Simulation summary

cubic MgRuNiAl (F-43m), (110) face, 8.4 Å thick layer
functional: optB86b-vdW
remark: doubtful: it includes the strain energy of another functional's geometry
surface energy: 2.05 J m-2

Ca2CrN3 (P-1), (100) surface, 14.1 Å film
functional: revTPSS
remark: doubtful: it includes the strain energy of another functional's geometry
surface energy: 1.11 J m-2